{"compound": "Ru SIA diffusion along the Σ3(112)[1-10] STGB of CsCl-type RuAl", "method": "RPBE", "remark": "not checked against measurements; the defect's lowest form includes an antisite, and might come apart", "migration barrier (along [1-10]) [eV]": 0.41, "migration barrier (along [11-1]) [eV]": 0.91, "migration barrier in the easiest direction minus the bulk's [eV]": 0.34, "migration barrier in the easiest direction minus the bulk's, plus the segregation energy [eV]": -0.64}
{"compound": "amorphous-phase ZrSiO₄", "system": "reaction Si-O + NH3 → Si-NH2 + H-O of one molecule with one Si-O bond, at one 1.67 Å bond between the attacked Si (bonded to 4 O) and the leaving O (bonded to 1 Si and 2 Zr, at 98° and 105° to the bond), selected for its low transition state", "method": "r2SCAN+rVV10", "remark": "this method missed its lab check on reaction energies; a learned potential made the glass; other bonds change too; the search is unsure in glasses with a metal", "free energy of reaction (each gas at 1 bar, 25 °C) [eV]": -0.28, "free energy of reaction (each gas at 1 bar, 400 °C) [eV]": 0.35, "free energy of reaction (each gas at 1 bar, 900 °C) [eV]": 1.14}
{"compound": "monoclinic ZrO₂", "system": "substitutional Y on the Zr site adjacent to substitutional N on the O site, charge -1, spin 1/2, on the O site with 4 Zr at a mean 2.21 Å, about C1 symmetry, nucleus: O with 4 Zr at 2.14 to 2.34 Å, 2.62 Å from the atom with the most spin", "method": "DFT-HSE06", "remark": "this charge is never the stable one", "principal ¹⁷O hyperfine value (smallest in size) [MHz]": -7.19, "principal ¹⁷O hyperfine value (middle in size) [MHz]": -7.28, "principal ¹⁷O hyperfine value (largest in size) [MHz]": -22.9, "core-polarization part of the isotropic ¹⁷O hyperfine coupling [MHz]": 4.02}
{"compound": "Si₀.₅Ge₀.₅(100) with every Si–Ge dimer saturated by OH (on Si) and H (on Ge), adjacent dimers in a row oppositely oriented", "system": "N atom (in C6H18N3Ti; bonded to 2 C and Ti; one of 3 alike) of the adsorbed product of the step O-H* + Ti(NMe2)4 → O-Ti(NMe2)3* + HNMe2, adsorbate coverage of 0.82 per nm²", "method": "HSE06 ΔSCF on r2SCAN+rVV10 geometries", "remark": "its lab check passed, but had no case like this; one random arrangement of the alloy; the product may have lower forms", "core-level N 1s binding energy (from the vacuum level of the adsorbate-free surface, calibrated to one measured line) [eV]": 402.42}